Computed values

- Mo$_{3}$Te$_{4}$ (R-3, No. 148), Cd$_\text{Mo}$, 1/12 substitution: HSE06 hybrid DFT substitution energy E$_{sub}$ 1.46 eV
- Al6C3N2 (#166), bismuth atom occupying an aluminum lattice site (next to 3 C), site fraction 1/18: rSCAN (remark: doubtful: it includes the strain energy of another functional's geometry) substitution energy E$_{sub}$ 7.20 eV
- ScZrS (P4/nmm, No. 129), Sb$_\text{Sc}$, 1/8 substitution: PET-OMat-S (machine-learned potential) substitution energy E$_{sub}$ 1.76 eV
- Cd$_{2}$ZnSeTe$_{2}$ (P3m1, No. 156), I$_\text{Te}$ (site 3 of 4), 1/16 substitution: PET-OMat-S (machine-learned potential) substitution energy E$_{sub}$ 0.07 eV
- Ga$_{7}$As$_{2}$Sb$_{5}$ (I-4m2, No. 119), Te$_\text{Sb}$ (site 3 of 3), 1/10 substitution: DFT (PBEsol) substitution energy E$_{sub}$ 0.26 eV
- Ba$_{6}$PtSb$_{2}$ (P31m, No. 157), Ge$_\text{Sb}$, 1/6 substitution: r2SCAN meta-GGA substitution energy E$_{sub}$ 1.30 eV
- Rh$_{6}$SnSb (Fm-3m, No. 225), As$_\text{Sn}$, 1/4 substitution: PET-OMat-S (machine-learned potential) substitution energy E$_{sub}$ 0.41 eV
- fct CoPt, Ag$_\text{Co}$, 1/16 substitution: HSE06 hybrid DFT (remark: doubtful: it includes the strain energy of another functional's geometry) substitution energy E$_{sub}$ 0.93 eV
- Ca3LaTi4O12 (Pm), S substituting for O (site 4 of 8), 1 in 24: HSE06 hybrid DFT substitution energy E$_{sub}$ 4.43 eV
- KNaS (Pnma, No. 62), I$_\text{S}$, 1/8 substitution: r2SCAN+rVV10 substitution energy E$_{sub}$ 2.04 eV
- Y$_{8}$Si$_{3}$PTe$_{4}$ (R-3m, No. 166), Hf$_\text{Y}$ (next to 3 Si and 3 Te), 1/16 substitution: MACE-MPA-0 (machine-learned potential) substitution energy E$_{sub}$ 1.28 eV
- Sc$_{2}$TiGa$_{9}$ (P4/mmm, No. 123), Si$_\text{Ga}$ (site 4 of 4), 1/18 substitution: r2SCAN meta-GGA substitution energy E$_{sub}$ 0.63 eV